Computed values

formula; space group; system; method; remark; hole eff. mass (directional harmonic avg.) [mₑ]
O5Ta2; P-1, no. 2; cell parameters taken from V2O5; r²SCAN+D3(BJ); doubtful; 1.990